Simulation summary

mixed Br/F-terminated Si(100)-(2×1), made from the one-Br-per-dimer-atom surface by replacing 6.8 Br per nm² with F (1.18 nm² cell) was studied in RPBE//r2SCAN+rVV10 (remark: r2SCAN+rVV10 missed its lab check on level shifts), where its vacuum potential energy step change from the unmodified surface, relative to the deep-slab potential equals 0.78 eV.

hydroxylated bixbyite Y$_{2}$O$_{3}$(111) [3.1 bridging OH nm⁻², 0.5 OH nm⁻² → Br] (1.94 nm² cell) was studied in RPBE//r2SCAN+rVV10, where its vacuum potential energy step change from the unmodified surface, relative to the deep-slab potential equals 0.39 eV.

Within rev-vdW-DF2//r2SCAN+rVV10, GaN(0001) with a 3:4 F:top-layer Ga ratio, after substitution of 2.9 N nm⁻² by 3 F apiece (1.05 nm² cell) (remark: a rebuilt layer, which a real surface needn't reach; the polar slab has an unscreened field) is found to have a vacuum potential energy step change from the unmodified surface, relative to the deep-slab potential of 0.20 eV.

Within r2SCAN+rVV10, the MgO(111) surface after fluorination (13.1 F in bridging sites per nm²) and adsorption of 4.4 HF per nm² (0.92 nm² cell) (remark: a rebuilt layer, which a real surface needn't reach) is found to have a vacuum potential energy step change from the unmodified surface, relative to the deep-slab potential of -0.92 eV.

O adsorbed at 0.7 per nm² on H-terminated Ge(110) (one H on each top Ge) (1.36 nm² cell) was studied in HSE06//r2SCAN+rVV10 (remark: r2SCAN+rVV10 missed its lab check on level shifts), where its vacuum potential energy step change from the unmodified surface, relative to the deep-slab potential equals 0.17 eV.

the initially clean α-Al$_{2}$O$_{3}$(1-102) surface with 0.8 O atoms per nm² each replaced by 2 F (1.22 nm² cell) was studied in rev-vdW-DF2//r2SCAN+rVV10, where its vacuum potential energy step change from the unmodified surface, relative to the deep-slab potential equals 0.53 eV.

initially bare α-quartz SiO2(0001), closed by siloxane bridges, after replacing 2.8 O per nm² by 2 Cl each (1.44 nm² cell) was studied in r2SCAN+rVV10 (remark: a rebuilt layer, which a real surface needn't reach), where its vacuum potential energy step change from the unmodified surface, relative to the deep-slab potential equals 0.02 eV.

the (11-20) face of 4H-SiC, initially bare, after uptake of 1.9 Br per square nanometre (1.07 nm² cell) was studied in rev-vdW-DF2//r2SCAN+rVV10 (remark: r2SCAN+rVV10 missed its lab check on level shifts), where its vacuum potential energy step change from the unmodified surface, relative to the deep-slab potential equals 0.01 eV.

Within HSE06//r2SCAN+rVV10, Br-for-NH$_{2}$ exchanged AlN(10-10) at 2.2 per nm², with one NH$_{2}$ on each top Al and one H on each top N before the exchange (0.93 nm² cell) is found to have a vacuum potential energy step change from the unmodified surface, relative to the deep-slab potential of 0.97 eV.

SrO-terminated tetragonal SrTiO$_{3}$ (001), originally clean, after adsorbing 7.4 HCl per square nanometre (1.21 nm² cell) was studied in HSE06//r2SCAN+rVV10 (remark: a rebuilt layer, which a real surface needn't reach), where its vacuum potential energy step change from the unmodified surface, relative to the deep-slab potential equals 2.96 eV.

Within rev-vdW-DF2//r2SCAN+rVV10, α-MoO$_{3}$(010) following HBr adsorption on the bare surface to θ = 5.4 nm⁻² (1.29 nm² cell) (remark: a rebuilt layer, which a real surface needn't reach; the slab may be too thin) is found to have a vacuum potential energy step change from the unmodified surface, relative to the deep-slab potential of -0.60 eV.

Within r2SCAN+rVV10, rutile SnO$_{2}$ with 0.8 substitutions per nm² (2 F for one O) on its originally clean (110) facet (1.29 nm² cell) (remark: sensitive to the slab's thickness) is found to have a vacuum potential energy step change from the unmodified surface, relative to the deep-slab potential of 0.29 eV.